First-principles data

Sn₂SiGeSe₆ (P2₁, #4) was studied in HSE (remark: doubtful: it includes the strain energy of another functional's geometry), where its ΔE_mix vs. P21/c SnGeSe₃ and P21/c SnSiSe₃ equals 0.908 meV per atom.